crystal; space group; system; theory; remark; nearest-neighbour Mn–Te distance, charge state +2 [Å]
Bi3SbTe6; R-3m; Mn_i center, ordered alloy; DD-RSH-CAM; this charge state isn't settled; 2.91